DFT results

Compound & System & Theory & Remark & ε(+2/0) − E$_{VBM}$, Si$_{0.75}$Ge$_{0.25}$ [eV] & ε(+1/0) − E$_{VBM}$, Si$_{0.75}$Ge$_{0.25}$ [eV] \\
\hline
a regular Si-Si bond with added 2 F near the interface of SiO2 on Si0.75Ge0.25(001) strained to Si & 1.5 Å into the Si0.75Ge0.25 from interface 1 & TASK & one site in one model; one charge is only metastable; includes a wider rearrangement of the stack; its depth differs with its charge; the same calculation in HSE06 missed its lab check & -0.67 & -1.10 \\